formula & symmetry & method & bulk elastic modulus [GPa] \\
\hline
Cs2Li4AsSb & Pmm2 & PET-MAD-S 1.6 (machine-learned potential) & 16 \\
trigonal IrPt$_{2}$ intermetallic & P$\bar{3}$m1 & PET-OMAD-S (machine-learned potential) & 292 \\
tetragonal Pt$_{2}$NiAl intermetallic & P4/mmm & HSE06 & 232 \\
Eu2Fe4AsP3 & Amm2 & PBEsol & 107 \\
MoV2C2 & R-3m & PET-OMAD-S (machine-learned potential) & 244 \\
tetragonal tin silicide SnSi$_{2}$ & I$\bar{4}$m2 & r²SCAN & 73 \\
monoclinic lanthanum gallium silicide La$_{4}$Ga$_{3}$Si$_{5}$ & Cm & PBEsol & 81 \\
triclinic Be$_{2}$AsP$_{7}$ & P1 & PET-OMAD-S (machine-learned potential) & 54 \\